Computed values

r2SCAN molecular dynamics gives the recoil ejection of H from the surface of (100)-oriented Si0.5Ge0.5 (2×1 surface reconstruction, termination of 1 H/dimer atom) (kick along the outward normal to the H atom, which has 1 H-Si bond to the surface and lies 0.08 Å below the highest atom, 1.22 nm² cell at 0 K, one trajectory after a recoil of 3.707 eV) a force pulling the H back (at 2.13 fs) of 2.88 eV/Å, a force pulling the H back (at 4.91 fs) of 2.34 eV/Å, a force pulling the H back (at 9.06 fs) of 0.81 eV/Å and a force pulling the H back (at 14.97 fs) of 0.34 eV/Å.